DFT results

Within r2SCAN, the GaAs(110)–NiAs interface is found to have an interfacial energy of 0.94 J/m^2.
Within r2SCAN, ErBi on AlN(000-1) is found to have an interfacial energy of 1.06 J/m^2.